DFT results

| crystal | symmetry | case | experiment | functional | remark | calculated band gap [eV] |
|---|---|---|---|---|---|---|
| Zn2SiTe4 | I-42m | - | - | GGA-PBEsol | - | 1.2 |
| gamma′-trinickel aluminide | Pm-3m, cubic | +3.6% biaxial strain in the (110) plane | unstrained Ni3Al (Cu3Au type, Pm-3m): band gap 0 eV (a metal, no gap) | HSE | - | 0.0 |
| monoclinic indium germanate | - | - | band gap 4.43 eV | HISS | - | 5.1 |
| Ta<sub>2</sub>CdC | P6<sub>3</sub>/mmc, hexagonal | - | - | HSE | - | 0.0 |
| ZnMg | R-3m, rhombohedral | - | ZnMg (phase not stated): band gap 0 eV (metallic, no gap) | HSE | - | 0.0 |
| Sn2SSeTe2 | R3m | - | - | HLE17 | - | 0.0 |
| W<sub>2</sub>Mo<sub>3</sub> | R-3m, rhombohedral | - | - | HSE | - | 0.0 |
| PbZn4SSe4 | R3m | - | - | HSE12s | - | 1.2 |
| Na<sub>2</sub>Li<sub>2</sub>SrP<sub>2</sub> | R-3m, rhombohedral | - | - | M05-2X | - | 3.7 |
| arsenopyrite iron arsenic sulfide | - | - | band gap 0.78 eV | HSE | - | 1.4 |
| Ag<sub>3</sub>Al<sub>2</sub>GaSe<sub>6</sub> | C2, monoclinic | - | - | r²SCAN | - | 0.9 |
| BeOsGe | I4mm | - | - | DFT-LDA | - | 0.4 |
| SO3 | Pnma | - | - | HSE12s+SOC | doubtful: it relaxed to a cell whose proportions differ from the given one's by over 8% | 3.0 |
| Cu2Al2Se3S | Pm | - | - | HSE | - | 3.6 |
| aluminum nitride | Fm-3m, cubic | - | AlN (wurtzite, P63mc): band gap 6.2 eV (300 K, direct) | r²SCAN | - | 5.6 |
| hexagonal InGaO3 | P63/mmc | +0.75% shear strain between [0001] and [11-20] | unstrained InGaO3 (β-Ga2O3 type, C2/m): band gap 3.3 eV (approximate) | GGA-PBEsol | - | 1.5 |